Computed values

orthorhombic CoPt3 (Pmmm, orthorhombic), iridium at the cobalt position (Ir(Co)), 1-in-8 replacement by r²SCAN → density of states N(E) averaged over approximately E_F ± 0.4 eV 1.002 states/eV per atom, spin polarisation near the Fermi level -19.27 %, net spin magnetization integrated over the cell 22.36 Bohr magnetons, highest spin moment of any atom 2.288 Bohr magnetons
L12 VRh3 by WC → density of states N(E) averaged over approximately E_F ± 0.4 eV 0.752 states/eV per atom
tetragonal Zr4NiGe (I422, tetragonal), antimony at the germanium position (Sb(Ge)), 1-in-4 replacement by GGA-PBEsol → density of states N(E) averaged over approximately E_F ± 0.4 eV 1.105 states/eV per atom
tetragonal Ca2TiPt3Si4 (P-4m2, tetragonal), neutral calcium vacancy defect (Vac(Ca)), 30-atom supercell by GGA-PBEsol → density of states N(E) averaged over approximately E_F ± 0.4 eV 0.535 states/eV per atom
tetragonal Ti4ZnAl11 (P4mm, tetragonal), vanadium at the titanium position (site 1 of 4), doped with 25% vanadium by HSE → density of states N(E) averaged over approximately E_F ± 0.4 eV 0.261 states/eV per atom
tetragonal TiIrCo2 (P4/mmm, tetragonal), hafnium at the titanium position (Hf(Ti)), 1-in-8 replacement by r2SCAN+SOC → density of states N(E) averaged over approximately E_F ± 0.4 eV 0.997 states/eV per atom
cubic CaYIr4 (F-43m, cubic), strontium at the yttrium position (Sr(Y)), 1-in-4 replacement by vdW-DF-cx → density of states N(E) averaged over approximately E_F ± 0.4 eV 0.801 states/eV per atom
tetragonal PdPtNi2Ge2 (P4mm, tetragonal), gallium at the germanium position (Ga(Ge)) (next to 4 Ni, 1 Pd and 4 Pt), 1-in-8 replacement by r²SCAN → density of states N(E) averaged over approximately E_F ± 0.4 eV 0.209 states/eV per atom